{"compound": "Cr7Rb3O12", "space_group": "C2/m, monoclinic", "method": "r2SCAN meta-GGA", "remark": "the magnetic order is undecided", "net spin moment [μB/atom]": 0.41}
{"compound": "ScCsTeSe", "space_group": "P-3m1, trigonal", "method": "r²SCAN+rVV10", "V/N [Å^3/atom]": 32.0}
{"compound": "β-cadmium orthotellurate", "system": "neutral O vacancy, O-rich", "method": "r2SCAN meta-GGA", "formation energy E_f [eV]": 2.86}
{"compound": "SrBiO3", "space_group": "P42/n", "method": "r2SCAN meta-GGA", "volumetric mass density [g/cm³]": 7.33, "decomposition energy ΔEd (compound minus competing phases) [meV per atom]": 27, "cohesion energy [eV per atom]": 4.49}